First-principles data

Crystal  Symmetry  Case  Theory  Result
TlYTe2  R3m  -  BLYP  electron band mass 0.57 m₀
MgCd3F8  Immm  -  DFT (r2SCAN)  average distance from Cd to its 6 nearest neighbors 2.228 Å
CdZn2S3  P3m1  1.5 GPa  PET-OMat-S (machine-learned potential)  volume 21.6 Å³/atom
ScHfZnCd  P4mm  cell parameters taken from ScHfZnIn  DFT (r2SCAN)  density of electronic states g(E) within roughly 0.2 eV on either side of the Fermi level 0.673 states/eV per atom; avg. Fermi velocity vF 3.612 10⁵ m/s; direction-averaged Drude plasma frequency 3.736 eV; free-carrier plasma energy in the ab plane 3.652 eV; ħω_p,c 3.899 eV; orientationally averaged ρλ figure of merit 16.48 10⁻¹⁶ Ω m²